r2SCAN run on Sr3LaFe4O12 (Im-3m), neutral N interstitial, 40-atom cell finished: electronic density of states near the Fermi level (within about 0.4 eV) = 0.219 states/eV per atom, spin polarisation of the electronic states near the Fermi level = -32.71 %, maximum local spin moment = 3.659 μB
WC run on Ti4BN2 (Cmcm), neutral Ti vacancy (next to 3 N), 42-atom cell finished: electronic density of states near the Fermi level (within about 0.4 eV) = 0.514 states/eV per atom
BLYP run on Ir3PtGe4 (Pm), neutral platinum-site vacancy, 32-atom cell finished: electronic density of states near the Fermi level (within about 0.4 eV) = 0.360 states/eV per atom
optB88-vdW run on Pd4Si (Fdd2) finished: electronic density of states near the Fermi level (within about 0.4 eV) = 0.467 states/eV per atom